Calculated properties

crystal; symmetry; case; functional; bulk modulus B0 [GPa]
trigonal PbSr5S6; P-31m, trigonal; -; r2SCAN; 52
rhombohedral GaInAg2La4; R-3m, rhombohedral; -; PET-OMat-S (machine-learned potential); 47
monoclinic Pt4Na2SeS5; Cm, monoclinic; -; PET-OMat-S (machine-learned potential); 34
tetragonal AlW4Mo5; P4/mmm, tetragonal; -; HSE06; 269
Pt2Zr2O; P4/mmm; -; BEEF-vdW; 167
orthorhombic Cu3Co4Fe; Pmmm, orthorhombic; -; PET-OMat-S (machine-learned potential); 172
orthorhombic In2ZnPdIr2Hf3; Amm2, orthorhombic; -; MACE-MPA-0 (machine-learned potential); 126
triclinic SnZnCuAgSe4; P1, triclinic; -; PET-OMat-S (machine-learned potential); 51
trigonal BAl2Sb2As; P3m1, trigonal; -; PBEsol; 61
trigonal V2LiNaS4; P-3m1, trigonal; -; r2SCAN; 83
hexagonal MoReP2; P63/mmc, hexagonal; -; r2SCAN; 246
monoclinic ReMnB8; P2/m, monoclinic; in the MnFeB8 lattice; PET-OMat-S (machine-learned potential); 365
tetragonal Ni4PtPd2Mn; P4/mmm, tetragonal; -; HSE06; 140
CsCl-type YIn; -; -; optB88-vdW; 60
tetragonal Al5AgCu4; P4/mmm, tetragonal; -; PBEsol; 120
orthorhombic Cu3MoS4; Imm2, orthorhombic; -; SevenNet-0 (machine-learned potential); 32